Within DFT (PBE), L12 Ni3Ga (111) (6.2 Å film) is found to have a net magnetic moment μ of 0.2 μ_B/atom.

Within DFT (PBEsol), the (100) surface of Th2CoN3 [Immm] (3.5 Å film) is found to have a mean nearest-neighbor separation of 2.038 angstrom, a distance between the top and bottom atomic planes of the slab of 2.276 angstrom and a separation of the closest pair of atoms of 1.892 angstrom.

orthorhombic Cd1 Mg2 O3 (010) [Immm] (6.7 Å film) was studied in LDA (VWN), where its calculated energy gap equals 1.8 eV.

Within DFT (PBEsol), tetragonal Ag1 Co1 Ge2 La1 (100) [I-4m2] (4.2 Å film) is found to have a net magnetic moment μ of 0.0 μ_B/atom.